Calculated properties

Crystal, Symmetry, Case, Functional, Debye characteristic temperature from elastic data [K]
BaSr2Mg, P4/mmm, -, GGA-PBEsol, 151.8
ScTi, "P-6m2, hexagonal", (1+1) SL, SevenNet-l3i5 (machine-learned potential), 332.0
Ga3AlN2P2, Amm2, -, PET-OMAD-S (machine-learned potential), 499.9
LuVS4, "C2/c, monoclinic", -, GGA-PBEsol, 318.9